Simulation summary

Crystal  Space group  Method  Result
Ga₃AuMg₃  C2/m, #12  r2SCAN  wavelength (dip in reflectance) 560 nm; reflectance (dip in reflectance) 64 %
AuGeS  Pca2₁, #29  r2SCAN  nearest neighbours (Ge–S) 2.30 Å; nearest neighbours (Au–Ge) 2.54 Å
TiCrGaO₆  P4₂nm, #102  HSE06  sizes of the largest moments within atomic spheres (Cr) 1.04 μB
VTa₂B₆  P6/mmm, #191  r2SCAN  mean Bader charge (Ta) 1.56 e; mean Bader charge (V) 1.26 e; mean Bader charge (B) -0.73 e
C17H11Cl2N3O  P-1  r2SCAN+rVV10  electrons per atom (filled shells, C 2p) 2.7; band centre from the valence band top (filled shells, C 2p) -4.84 eV; electrons per atom (filled shells, H 1s) 0.7; band centre from the valence band top (filled shells, H 1s) -5.92 eV; electrons per atom (filled shells, O 2p) 4.6; band centre from the valence band top (filled shells, O 2p) -3.08 eV
Hf₂MgScN  P4/mmm, #123  r2SCAN  colour CIELAB (L*) 75; colour CIELAB (a*) -1; colour CIELAB (b*) -4; colour CIELAB (C*) 5
CuPd₆Pa  P4/mmm, #123  r2SCAN  mean Bader charge (Pa) 1.75 e; mean Bader charge (Pd) -0.33 e; mean Bader charge (Cu) 0.24 e
Cu₂CeTl₂S₄  C2/m, #12  r2SCAN  distance to the next valence band 0.15 eV
In₃Pt₂Sc₃  P-62m, #189  r2SCAN  permittivity at 633 nm (ε1) -6.0; permittivity at 633 nm (ε2) 19
Pd₁₂YLa₃  P4/mmm, #123  r2SCAN  mean Bader basin volume (La) 18.0 Å³; mean Bader basin volume (Y) 13.4 Å³; mean Bader basin volume (Pd) 18.6 Å³
ZnCuZrMg  F-43m, #216  r2SCAN  electrons per atom (filled shells, Zr 4d) 3.8; band centre from the Fermi level (filled shells, Zr 4d) -2.20 eV; electrons per atom (filled shells, Cu 3d) 9.7; band centre from the Fermi level (filled shells, Cu 3d) -3.44 eV; electrons per atom (filled shells, Zn 3d) 9.9; band centre from the Fermi level (filled shells, Zn 3d) -7.67 eV
FeWTa₂  Fm-3m, #225  r2SCAN  interband ε2 (0.5 eV) 59; interband ε2 (0.75 eV) 53; interband ε2 (1 eV) 54; interband ε2 (1.25 eV) 42; interband ε2 (1.5 eV) 36; interband ε2 (2 eV) 44